1. the reaction CH2CCHCH* → CHCHCCH* + H* on Ru(10-15): r²SCAN+rVV10//rev-vdW-DF2 (remark: the same calculation in rev-vdW-DF2 missed its lab check) activation barrier from the adsorbed reactant 0.54 eV